When FrPb(CO3)F in P-6m2, No. 187 is calculated with DFT-r2SCAN, the energy separation ΔE to the next valence band is 0.52 eV.
We ran DFT-r2SCAN on CaTa2O6 in Fm-3m, No. 225 and found that its energy separation ΔE to the next valence band is 0.00 eV.
When C16H16N2O4Se in C2/c is calculated with r2SCAN+rVV10, the energy separation ΔE to the next valence band is 0.14 eV.
We ran DFT-r2SCAN on KPaUO6 in Imma, No. 74 and found that its energy separation ΔE to the next valence band is 0.06 eV.
When α-PrB3O6 is calculated with DFT-r2SCAN, the energy separation ΔE to the next valence band is 0.14 eV.
When SbICl6 in P-1, No. 2 is calculated with r2SCAN+rVV10, the energy separation ΔE to the next valence band is 0.01 eV.
We ran r2SCAN+rVV10 on C17H14N2O4 in P-1, No. 2 and found that its energy separation ΔE to the next valence band is 0.06 eV.
We ran DFT-r2SCAN on Cu2BeGeS4 in I-42m, No. 121 and found that its energy separation ΔE to the next valence band is 0.00 eV.
When NdCdPO in R-3m, No. 166 is calculated with DFT-r2SCAN, the energy separation ΔE to the next valence band is 0.00 eV.
When YBiMoO6 in P-31c, No. 163 is calculated with DFT-r2SCAN, the energy separation ΔE to the next valence band is 1.02 eV.
When Ge2O3F2 in P-1, No. 2 is calculated with DFT-r2SCAN, the energy separation ΔE to the next valence band is 0.60 eV.
When Rb2CaI2Br2 in I4/mmm, No. 139 is calculated with r2SCAN+rVV10, the energy separation ΔE to the next valence band is 0.00 eV.
We ran r2SCAN+rVV10 on C10H5ClO3 in P-1, No. 2 and found that its energy separation ΔE to the next valence band is 0.01 eV.
We ran DFT-r2SCAN on Fr2LiAsO4 in Cmc2_1, No. 36 and found that its energy separation ΔE to the next valence band is 0.00 eV.
We ran DFT-r2SCAN on Rb2CaZnF6 in Fm-3m, No. 225 and found that its energy separation ΔE to the next valence band is 0.00 eV.
When C14H12N2O5 in P-1, No. 2 is calculated with r2SCAN+rVV10, the energy separation ΔE to the next valence band is 0.10 eV.
We ran r2SCAN+rVV10 on C13H10N4 in Cc, No. 9 and found that its energy separation ΔE to the next valence band is 0.00 eV.
When Ga2S3 in P21/c is calculated with DFT-r2SCAN, the energy separation ΔE to the next valence band is 0.02 eV.
We ran DFT-r2SCAN on BaGaIO6 in P312, No. 149 and found that its energy separation ΔE to the next valence band is 0.00 eV.
When Sr2MgS3 in P-3m1 is calculated with DFT-r2SCAN, the energy separation ΔE to the next valence band is 0.11 eV.
When Cu2CdGeTe2S2 in Fmm2, No. 42 is calculated with DFT-r2SCAN, the energy separation ΔE to the next valence band is 0.15 eV.
When SrRh2O4 in Pmmn, No. 59 is calculated with DFT-r2SCAN, the energy separation ΔE to the next valence band is 0.00 eV.
We ran r2SCAN+rVV10 on RbTlCu2I4 in I222, No. 23 and found that its energy separation ΔE to the next valence band is 0.14 eV.
We ran DFT-r2SCAN on K4Ca(CN2)3 in Im-3m, No. 229 and found that its energy separation ΔE to the next valence band is 0.00 eV.